Computed values

## freestanding (011)-oriented ZrO2 thin film 8 cation layers thick, cut from the ferroelectric orthorhombic Pca2_1 phase, polar axis c, with 1 × (O²⁻ added on the positive face and O²⁻ taken off on the negative face) per 38 Å² cell
one-shot HSE06 on r2SCAN+rVV10 orbitals and geometries results
remark: this method missed its lab check; it may have no barrier to the lower form; only metastable; the k-mesh can miss a band edge
E_vac − E_VBM(bulk) at the positive polar surface: 7.97 eV
bulk-referenced ionization potential of the negatively polarized surface: 6.54 eV

## a free-standing (001) film of 6 cation layers cut from tetragonal (P42/nmc) Hf0.5Zr0.5O2, indexed on a 3.6 × 3.6 × 5.2 Å cell, Hf and Zr in alternate planes, with 2 NH3 taken up on each face per 26 Å² cell
HSE06 on r2SCAN+rVV10 geometries results
remark: not checked against measurements; it may have no barrier to the lower form; sensitive to the arrangement of H; only metastable; the k-mesh can miss a band edge
average ionization potential of the two surfaces: 5.04 eV